| Formula | Case | Functional | Remark | Result |
|---|---|---|---|---|
| V_O–NH complex near the m-HfO₂(001)/a-SiO₂ interface | 0.7 Å from interface 1, on the monoclinic HfO₂ side | r2SCAN meta-GGA | one site in one model; not checked against measurements | binding energy (positive if bound) relative to a free NH radical (charge +2 before and after) 2.08 eV; binding energy (positive if bound) relative to a free NH radical (charge +1 before and after) 3.88 eV; binding energy (positive if bound) relative to a free NH radical (charge 0 before and after) 6.26 eV; binding energy (positive if bound) relative to a free NH radical (Fermi level at mid-gap of monoclinic HfO2) 3.92 eV |
| an O vacancy with added NH near the interface of nitrided SiO2 on the polar faces of 4H-SiC | 0.9 Å into the amorphous SiO2 from interface 1, the Si face, (0001), of 4H-SiC against nitrided SiO2 | r2SCAN meta-GGA | one site in one model; the passivant doesn't stay bonded at the defect; includes a wider rearrangement of the stack; not checked against measurements | binding energy (positive if bound) relative to a free NH radical (charge 0 before and after) 6.62 eV; binding energy (positive if bound) relative to a free NH radical (Fermi level at mid-gap of 4H-SiC) 6.62 eV; binding energy (positive if bound) relative to a free NH radical (Fermi level at the CBM of 4H-SiC) 6.62 eV |